First-principles data

Ba2LaAu6 [P6/mmm] was studied in r2SCAN, where its states at Fermi level with spin-orbit coupling equals 0.58 per eV per atom.

Within r2SCAN, ScPd2Au [Pmmn, no. 59] is found to have a states at Fermi level with spin-orbit coupling of 0.39 per eV per atom.

YTiIr [P4/nmm, no. 129] was studied in r2SCAN, where its states at Fermi level with spin-orbit coupling equals 1.16 per eV per atom and its cohesive energy with spin-orbit coupling equals 5.83 eV/atom.

Y7Te2 [Pnma] was studied in r²SCAN+rVV10, where its states at Fermi level with spin-orbit coupling equals 0.56 per eV per atom.